First-principles data

gas-phase reaction Nb(NtBu)(OH)3 → Nb(NtBu)(OH)2 + OH; PBE0-D3(BJ); reactant Nb-O distance to the leaving group: 1.913 Å; total Wiberg-Mayer bond order to the leaving ligand: 0.90; compliance-based force constant of the bond that breaks: 352 N/m; atoms-in-molecules (AIM) charge on the leaving ligand in the reactant: -0.61 e; electronic dissociation energy to frozen fragments: 513 kJ/mol
gas-phase reaction NbCl4(OH) → NbCl4 + OH; PBE0-D3(BJ); reactant Nb-O distance to the leaving group: 1.861 Å; total Wiberg-Mayer bond order to the leaving ligand: 1.09; compliance-based force constant of the bond that breaks: 361 N/m; atoms-in-molecules (AIM) charge on the leaving ligand in the reactant: -0.48 e; electronic dissociation energy to frozen fragments: 441 kJ/mol
gas-phase reaction Nb(NtBu)(OtBu)3 → Nb(NtBu)(OtBu)2 + OtBu; PBE0-D3(BJ); reactant Nb-O distance to the leaving group: 1.895 Å; total Wiberg-Mayer bond order to the leaving ligand: 0.91; compliance-based force constant of the bond that breaks: 361 N/m; atoms-in-molecules (AIM) charge on the leaving ligand in the reactant: -0.60 e; electronic dissociation energy to frozen fragments: 477 kJ/mol
the gas-phase reaction NbF5(OMe2) → NbF5 + Me2O; PBE0-D3(BJ); reactant Nb-O distance to the leaving group: 2.263 Å; total Wiberg-Mayer bond order to the leaving ligand: 0.28; compliance-based force constant of the bond that breaks: 90 N/m; atoms-in-molecules (AIM) charge on the leaving ligand in the reactant: 0.10 e; electronic dissociation energy to frozen fragments: 131 kJ/mol
gas-phase reaction NbO(OEt)3 → NbO(OEt)2 + OEt; PBE0-D3(BJ); reactant Nb-O distance to the leaving group: 1.891 Å; total Wiberg-Mayer bond order to the leaving ligand: 0.92; compliance-based force constant of the bond that breaks: 373 N/m; atoms-in-molecules (AIM) charge on the leaving ligand in the reactant: -0.58 e; electronic dissociation energy to frozen fragments: 469 kJ/mol